formula; symmetry; system; functional; remark; result
Li4Ba3Sb4; Immm; r2SCAN structure, axes a < b < c; DFT-PBEsol; "without dispersion, so weakly bound layers or chains may lie too far apart; it has a gap, or nearly one, in some functional, so may be no metal"; "ballistic conductance per unit area across the (001) plane 0.0140 ×10¹⁵ S/m²; ballistic conductance per unit area across the (100) plane 0.0541 ×10¹⁵ S/m²; ballistic conductance per unit area across the (010) plane 0.0800 ×10¹⁵ S/m²; ballistic conductance per unit area across the (110) plane 0.0657 ×10¹⁵ S/m²; ballistic conductance per unit area across the (101) plane 0.0522 ×10¹⁵ S/m²; ballistic conductance per unit area across the (011) plane 0.0732 ×10¹⁵ S/m²"
LuRh3B2; P6/mmm; -; RPBE; not checked against measurements; "ballistic conductance per unit area across the (0001) plane 0.960 ×10¹⁵ S/m²; ballistic conductance per unit area across the (10-10) plane 0.308 ×10¹⁵ S/m²; ballistic conductance per unit area across the (11-20) plane 0.313 ×10¹⁵ S/m²; ballistic conductance per unit area across the (10-11) plane 0.817 ×10¹⁵ S/m²; direction-averaged specific Sharvin conductance 0.581 ×10¹⁵ S/m²"
NiLuSi2; No. 63; r2SCAN-relaxed structure, a < c < b; LAK; -; "ballistic conductance per unit area across the (001) plane 0.590 ×10¹⁵ S/m²; ballistic conductance per unit area across the (100) plane 0.549 ×10¹⁵ S/m²; ballistic conductance per unit area across the (010) plane 0.424 ×10¹⁵ S/m²; ballistic conductance per unit area across the (110) plane 0.548 ×10¹⁵ S/m²; ballistic conductance per unit area across the (101) plane 0.562 ×10¹⁵ S/m²; ballistic conductance per unit area across the (011) plane 0.586 ×10¹⁵ S/m²"
Ti3B4; No. 71; r2SCAN-optimized geometry with lattice parameters a < b < c; LAK; -; ballistic conductance per unit area across the (111) plane 0.605 ×10¹⁵ S/m²
In3Te4; R-3m; r2SCAN structure; DFT-HSE06; without dispersion, so weakly bound layers or chains may lie too far apart; "ballistic conductance per unit area across the (0001) plane 0.0653 ×10¹⁵ S/m²; ballistic conductance per unit area across the (10-10) plane 0.214 ×10¹⁵ S/m²; ballistic conductance per unit area across the (11-20) plane 0.212 ×10¹⁵ S/m²; ballistic conductance per unit area across the (10-11) plane 0.213 ×10¹⁵ S/m²"
YIr2Si2; I4/mmm; -; DFT-PBEsol; not checked against measurements; "ballistic conductance per unit area across the (001) plane 0.573 ×10¹⁵ S/m²; ballistic conductance per unit area across the (100) plane 0.409 ×10¹⁵ S/m²; ballistic conductance per unit area across the (110) plane 0.393 ×10¹⁵ S/m²; ballistic conductance per unit area across the (101) plane 0.438 ×10¹⁵ S/m²; ballistic conductance per unit area across the (111) plane 0.420 ×10¹⁵ S/m²; direction-averaged specific Sharvin conductance 0.468 ×10¹⁵ S/m²"
MAX-phase GaTi2N; -; after r2SCAN structural relaxation; DFT-HSE06; -; "ballistic conductance per unit area across the (0001) plane 0.465 ×10¹⁵ S/m²; ballistic conductance per unit area across the (10-10) plane 0.442 ×10¹⁵ S/m²; ballistic conductance per unit area across the (11-20) plane 0.438 ×10¹⁵ S/m²; ballistic conductance per unit area across the (10-11) plane 0.458 ×10¹⁵ S/m²"
L11 CuPt; No. 166; -; DFT-HSE06; not checked against measurements; "ballistic conductance per unit area across the (0001) plane 0.484 ×10¹⁵ S/m²; ballistic conductance per unit area across the (10-10) plane 0.983 ×10¹⁵ S/m²; ballistic conductance per unit area across the (11-20) plane 1.02 ×10¹⁵ S/m²; ballistic conductance per unit area across the (10-11) plane 0.985 ×10¹⁵ S/m²; direction-averaged specific Sharvin conductance 0.890 ×10¹⁵ S/m²"
InNi2Sc2; No. 127; after r2SCAN structural relaxation; DFT-r2SCAN; -; "ballistic conductance per unit area across the (001) plane 0.522 ×10¹⁵ S/m²; ballistic conductance per unit area across the (100) plane 0.313 ×10¹⁵ S/m²; ballistic conductance per unit area across the (110) plane 0.302 ×10¹⁵ S/m²; ballistic conductance per unit area across the (101) plane 0.525 ×10¹⁵ S/m²; ballistic conductance per unit area across the (111) plane 0.512 ×10¹⁵ S/m²"
Sn4La3; No. 63; r2SCAN-optimized geometry with lattice parameters a < b < c; LAK; -; "ballistic conductance per unit area across the (001) plane 0.230 ×10¹⁵ S/m²; ballistic conductance per unit area across the (100) plane 0.210 ×10¹⁵ S/m²; ballistic conductance per unit area across the (010) plane 0.160 ×10¹⁵ S/m²; ballistic conductance per unit area across the (110) plane 0.208 ×10¹⁵ S/m²; ballistic conductance per unit area across the (101) plane 0.213 ×10¹⁵ S/m²; ballistic conductance per unit area across the (011) plane 0.182 ×10¹⁵ S/m²"
θ-Al2Cu; No. 140; -; TASK; not checked against measurements; "ballistic conductance per unit area across the (001) plane 1.02 ×10¹⁵ S/m²; ballistic conductance per unit area across the (100) plane 0.864 ×10¹⁵ S/m²; ballistic conductance per unit area across the (110) plane 0.833 ×10¹⁵ S/m²; ballistic conductance per unit area across the (101) plane 0.908 ×10¹⁵ S/m²; ballistic conductance per unit area across the (111) plane 0.903 ×10¹⁵ S/m²; direction-averaged specific Sharvin conductance 0.893 ×10¹⁵ S/m²"
Al2Nb3N; No. 213; after r2SCAN structural relaxation; DFT-HSE06; -; "ballistic conductance per unit area across the (001) plane 0.169 ×10¹⁵ S/m²; ballistic conductance per unit area across the (110) plane 0.173 ×10¹⁵ S/m²; ballistic conductance per unit area across the (111) plane 0.175 ×10¹⁵ S/m²"
Zr3Te; No. 82; after r2SCAN structural relaxation; DFT-r2SCAN; -; "ballistic conductance per unit area across the (001) plane 0.150 ×10¹⁵ S/m²; ballistic conductance per unit area across the (100) plane 0.181 ×10¹⁵ S/m²; ballistic conductance per unit area across the (110) plane 0.185 ×10¹⁵ S/m²; ballistic conductance per unit area across the (101) plane 0.162 ×10¹⁵ S/m²; ballistic conductance per unit area across the (111) plane 0.169 ×10¹⁵ S/m²"
Ni3Sn; Pmmn; r2SCAN structure, axes a < c < b; LAK; -; "ballistic conductance per unit area across the (001) plane 0.747 ×10¹⁵ S/m²; ballistic conductance per unit area across the (100) plane 0.762 ×10¹⁵ S/m²; ballistic conductance per unit area across the (010) plane 0.668 ×10¹⁵ S/m²; ballistic conductance per unit area across the (110) plane 0.754 ×10¹⁵ S/m²; ballistic conductance per unit area across the (101) plane 0.800 ×10¹⁵ S/m²; ballistic conductance per unit area across the (011) plane 0.696 ×10¹⁵ S/m²"
LaPd2Si2; I4/mmm; r2SCAN structure; LAK; -; "ballistic conductance per unit area across the (001) plane 0.735 ×10¹⁵ S/m²; ballistic conductance per unit area across the (100) plane 0.524 ×10¹⁵ S/m²; ballistic conductance per unit area across the (110) plane 0.511 ×10¹⁵ S/m²; ballistic conductance per unit area across the (101) plane 0.582 ×10¹⁵ S/m²; ballistic conductance per unit area across the (111) plane 0.542 ×10¹⁵ S/m²"
Pd2Ca2Ge; No. 43; r²SCAN meta-GGA geometry, axes labelled b, a, c from longest to shortest; LAK; -; ballistic conductance per unit area across the (111) plane 0.0848 ×10¹⁵ S/m²